{"compound": "Cs5AuO2(CO3)", "space_group": "No. 25", "method": "r2SCAN+rVV10 shifted to the HSE06 gap", "zero-frequency electronic refractive index": 1.72, "optical dielectric constant": 2.96, "RI at 589 nm": 1.76, "optical anisotropy Δn in the long-wavelength limit": 0.128, "optical birefringence at 589 nm": 0.162, "E_onset (direct absorption, α = 1/μm) [eV]": 2.90}
{"compound": "AuAlS2", "space_group": "P2/c", "method": "r2SCAN shifted to the HSE06 gap", "zero-frequency electronic refractive index": 2.76, "optical dielectric constant": 7.63, "RI at 589 nm": 3.08, "optical anisotropy Δn in the long-wavelength limit": 0.371, "optical birefringence at 589 nm": 0.676, "E_onset (direct absorption, α = 1/μm) [eV]": 2.17}
{"compound": "TeSe3O", "space_group": "No. 1", "method": "r2SCAN+rVV10 shifted to the HSE06 gap", "zero-frequency electronic refractive index": 2.73, "optical dielectric constant": 7.48, "RI at 589 nm": 3.34, "optical anisotropy Δn in the long-wavelength limit": 0.205, "optical birefringence at 589 nm": 0.479, "E_onset (direct absorption, α = 1/μm) [eV]": 2.11}
{"compound": "NiBrCl", "space_group": "No. 31", "method": "r2SCAN+U+rVV10 shifted to the HSE06 gap", "zero-frequency electronic refractive index": 2.01, "optical dielectric constant": 4.03, "RI at 589 nm": 2.07, "optical anisotropy Δn in the long-wavelength limit": 0.072, "optical birefringence at 589 nm": 0.081, "Abbe number": 22}
{"compound": "radium titanium sulfide (Ra3TiS5)", "space_group": "No. 140", "method": "r2SCAN+rVV10 shifted to the HSE06 gap", "zero-frequency electronic refractive index": 2.32, "optical dielectric constant": 5.39, "RI at 589 nm": 2.50, "optical anisotropy Δn in the long-wavelength limit": 0.038, "optical birefringence at 589 nm": 0.070, "E_onset (direct absorption, α = 1/μm) [eV]": 2.77}
{"compound": "sodium neptunium plutonium nitride (Na2NpPuN4)", "space_group": "No. 10", "method": "r2SCAN shifted to the HSE06 gap", "zero-frequency electronic refractive index": 2.98, "optical dielectric constant": 8.86, "RI at 589 nm": 3.21, "optical anisotropy Δn in the long-wavelength limit": 1.187, "optical birefringence at 589 nm": 1.062, "E_onset (direct absorption, α = 1/μm) [eV]": 1.40}
{"compound": "C6H8CdN6O6", "space_group": "No. 14", "method": "r2SCAN+rVV10 shifted to the HSE06 gap", "zero-frequency electronic refractive index": 1.67, "optical dielectric constant": 2.79, "RI at 589 nm": 1.69, "optical anisotropy Δn in the long-wavelength limit": 0.310, "optical birefringence at 589 nm": 0.330, "Abbe number": 41}
{"compound": "C5H2Cl2N4", "space_group": "P212121", "method": "r2SCAN+rVV10 shifted to the HSE06 gap", "zero-frequency electronic refractive index": 1.83, "optical dielectric constant": 3.33, "RI at 589 nm": 1.88, "optical anisotropy Δn in the long-wavelength limit": 0.270, "optical birefringence at 589 nm": 0.290, "Abbe number": 21}